Formula; Symmetry; System; Theory; Remark; Result
monoclinic tantalum tungsten carbide (Ta5WC6); C2/m, monoclinic; germanium replacing carbon (next to 4 Ta and 2 W), 1 in 18; DFT-PBEsol; -; DOS within ~0.4 eV of EF 0.364 states/eV per atom
MgV5Ru6; -; (001) film, about 13 Å thick ({110} on the underlying cubic axes), with Fe for the outermost Ru; DFT-PBEsol; doubtful; "⟨dNN⟩ 2.473 angstrom; vertical height h between the lowest and highest atoms 10.50 angstrom; separation between a replacement atom and the closest atom in the rest of the thin film 2.302 angstrom"
trigonal tantalum disilicide (TaSi2); P3212, trigonal; cobalt replacing tantalum, 1 in 9; DFT-PBEsol; -; DOS within ~0.4 eV of EF 0.327 states/eV per atom
orthorhombic magnesium zinc oxide (MgZn2O3); Pmn21, orthorhombic; (010) face, 9.6 Å film; DFT (LDA); -; VBM depth below vacuum 5.3 eV
tetragonal magnesium cobalt nickel nitride (MgCoNi2N); P4/mmm, tetragonal; neutral missing nitrogen atom, 30-atom cell; PBEsol+DMFT; -; "maximum long-time d-shell magnetic moment in the paramagnetic phase 1.003 Bohr magnetons; maximum instantaneous local moment of a d shell 1.597 Bohr magnetons"
Mg2Ni3P; P63/mmc; (10-10) surface, 4.2 Å film; DFT-PBEsol; -; DOS within ~0.2 eV of EF 0.731 states/eV per atom
TaVCrC2; R3m; Si substituting for C (next to 3 Ta and 3 V), 1 in 14; DFT-r2SCAN; -; "lattice parameter along the a axis 3.041 angstrom; unit-cell parameter c 20.54 angstrom; average bond length at the dopant site (6 nearest neighbors) 2.352 angstrom; relative variation of the volume per atom 2.961 %"
monoclinic yttrium nickel germanide (Y3Ni7Ge4); C2/m, monoclinic; neutral antisite nickel on the germanium sublattice (6-fold site), 28-atom cell, from the pure elements; DFT-r2SCAN; -; E_form 1.4 eV